1T-SiTe2, -2.4% uniaxial deformation along [1-100]
functional: HSE06+D3(BJ)
mean Fermi velocity: 5.855 10⁵ m/s
energy relative to the unstrained cell: 3.090 meV/atom
uniaxial stress, positive in tension: -1.414 GPa

cubic HfPo [F-43m, No. 216]
functional: DFT-r2SCAN
remark: doubtful
mean Fermi velocity: 2.373 10⁵ m/s

cubic IrCo3 [Pm-3m, No. 221], fixed IrPd3 cell
functional: r2SCAN+rVV10
mean Fermi velocity: 3.706 10⁵ m/s
spin polarisation near the Fermi level: -70.67 %
largest spin moment on one atom: 2.209 μB

MgLi3 [Pm-3m]
functional: GW (G₀W₀@PBE)
remark: doubtful
mean Fermi velocity: 7.631 10⁵ m/s

tetragonal Sm2ZnSi [P4/mmm, No. 123]
functional: DFT-PBEsol
mean Fermi velocity: 0.625 10⁵ m/s
spin polarisation near the Fermi level: 88.33 %
largest spin moment on one atom: 5.445 μB

tetragonal NiAu3 [I4/mmm, No. 139]
functional: rMS-RPBEl
mean Fermi velocity: 5.345 10⁵ m/s

tetragonal FePtNi2 [P4/mmm, No. 123]
functional: DFT (LDA)
remark: doubtful
mean Fermi velocity: 2.684 10⁵ m/s

rhombohedral FeAu [R-3m, No. 166]
functional: rSCAN
remark: doubtful
mean Fermi velocity: 4.296 10⁵ m/s

trigonal AgAuNiSn [P3m1, No. 156], under an applied pressure of 10 GPa
functional: WC
remark: doubtful
mean Fermi velocity: 5.997 10⁵ m/s

tetragonal Sc2OsPd [P4/mmm, No. 123], fixed Sc2OsNi cell
functional: DFT-PBEsol
remark: doubtful
mean Fermi velocity: 5.590 10⁵ m/s

MgSc2Fe [P4/mmm], -1% biaxial strain in the (001) plane
functional: revTPSS
remark: doubtful
mean Fermi velocity: 3.369 10⁵ m/s

cubic La2AgHg [Fm-3m, No. 225]
functional: SG4
mean Fermi velocity: 3.763 10⁵ m/s
shear modulus (Hill average): 13.96 GPa
Young's modulus (Hill average): 38.73 GPa
elastic constant C11: 64.20 GPa
elastic constant C12: 53.64 GPa
elastic constant C44: 26.12 GPa

L12 Pt3Ag [Pm-3m]
functional: OFR2
mean Fermi velocity: 4.315 10⁵ m/s

trigonal RuIr [P-3m1, No. 164]
functional: DFT-PBEsol
mean Fermi velocity: 5.232 10⁵ m/s

BaSrRhPb [R3m]
functional: DFT-r2SCAN
remark: doubtful
mean Fermi velocity: 3.166 10⁵ m/s

rhombohedral Ba2IrAu [R3m, No. 160], (0001)-plane biaxial strain: -2.4%
functional: DFT-PBEsol
mean Fermi velocity: 2.503 10⁵ m/s
energy relative to the unstrained cell: 15.35 meV/atom
mean in-plane stress, positive in tension: -2.772 GPa

cubic IrPd3 [Pm-3m, No. 221]
functional: DFT-HSE06
remark: doubtful
mean Fermi velocity: 5.554 10⁵ m/s

trigonal CV2 [P-3m1, No. 164], (11-20)-plane biaxial strain: -1%
functional: v2-sregTM
mean Fermi velocity: 2.287 10⁵ m/s

L12 PtCu3, (110)-plane biaxial strain: +1%
functional: TM
remark: doubtful
mean Fermi velocity: 5.110 10⁵ m/s

cubic TiIr [Pm-3m, No. 221]
functional: DFT-HSE06
remark: doubtful
mean Fermi velocity: 7.244 10⁵ m/s

hexagonal Cu2SnSb [P-6m2, No. 187]
functional: DFT-r2SCAN
remark: doubtful
mean Fermi velocity: 8.782 10⁵ m/s

hexagonal MoZrN2 [P-6m2, No. 187]
functional: MS-PBEl
remark: doubtful
mean Fermi velocity: 2.693 10⁵ m/s

tetragonal TiMoRu2 [P4/mmm, No. 123], (100)-plane biaxial strain: +1.6%
functional: DFT (LDA)
mean Fermi velocity: 4.177 10⁵ m/s

cubic RuIrCuZn [F-43m, No. 216], fixed FeIrCuZn cell
functional: v2-sregTM
mean Fermi velocity: 2.374 10⁵ m/s